Computed values

[DFT-r2SCAN] SrLaO2(O2) (space group Cm), (201) surface: surface energy per unit area = 0.6 J m-2
[DFT-HSE06] orthorhombic AlZnON (space group Pmc2_1), temperature: 300: κph at 300 K along the most thermally conductive direction, from the BTE at the HSE06 level = 30.04 W/m·K, Tr(κL)/3 of the isotope-pure crystal at 300 K from the phonon Boltzmann equation with HSE06 = 27.61 W/m·K, four-phonon scattering rate normalized to the total rate for heat-carrying phonons at 300 K (BTE at the HSE06 level) = 7.5 %, MFP below which phonons contribute 50% of κ_lat at 300 K (HSE06, BTE) = 179.5 nm, HSE06 lattice thermal conductivity in the a direction at 300 K from the phonon BTE = 30.04 W/m·K, phononic thermal conductivity κph parallel to the crystallographic b axis at 300 K from the BTE at the HSE06 level = 23.12 W/m·K
[Boltzmann equation in PET-OMat, on a structure that the potential relaxed and DFT didn't] monoclinic Ni4Li3SbO8 (space group C2/m), temperature: 300 (remark: without scattering by spins): lattice thermal conductivity along the b axis at 300 K from the Boltzmann transport equation with a machine-learning potential = 3.61 W/m·K, κL,c(300 K) from MLIP + phonon BTE = 3.02 W/m·K
[DFT-HSE06] rhombohedral Ga2SrP2 (space group R-3m): calculated bandgap energy = 0.6 eV
[DFT-r2SCAN] tetragonal TiScAs (space group P4/nmm) (remark: the magnetic order is undecided): total magnetic moment per atom = 0.0 Bohr magnetons per atom
[PBEsol, at 300 K with vibrations] cubic Al16Ru7Zr6 (space group Fm-3m): PBEsol volume at 300 K including vibrational effects = 15.99 Å^3/atom
[Boltzmann equation in the hybrid HSE06] monoclinic TiAl4O8 (space group C2/m): coherence fraction κC/κL at 300 K (HSE06, BTE) = 3.59 %, highest-to-lowest directional ratio of lattice thermal conductivity κl at 300 K obtained by solving the BTE with HSE06 = 2.74, smallest eigenvalue of κ_lat (HSE06, phonon BTE, T = 300 K) = 11.22 W/m·K, phonon ⟨Γ/ω⟩ at 300 K (HSE06, BTE) = 1.31 %, orientation-averaged phonon thermal conductivity at 300 K calculated with the HSE06 hybrid functional = 19.2 W/m·K
[DFT-HSE06] K2ThS3 (space group C2/m): calculated smallest direct band-gap energy Eg,dir = 3.96 eV
[DFT-HSE06] BiInS4 (space group P2/m): calculated bandgap energy = 0.0 eV
[DFT-r2SCAN] monoclinic MgLi2GeO4 (space group Pc): bulk modulus B0 = 86 GPa
[at 0 K, r2SCAN+rVV10] Sr14Sn3As12 (space group R3): max. clamped EO coefficient rij = 2.57 pm/V, max. n³r^S = 75.1 pm/V, maximum clamped electro-optic figure of merit n³r/ε (ε along the field) = 3.84 pm/V
[an index that was given by hand] cubic Ru3HfB (space group Pm-3m), gap: HSE06, wavelength: 248, period: 100, width: 30, height: 150 (remark: with an index that was given by hand): wire-grid PER at 248 nm = 28.9 dB, optical transmission through the wire-grid polarizer (WGP) at 248 nm = 48 %, 248 nm refractive index (RI) of the film = 1.93, film extinction coefficient at 248 nm = 2.59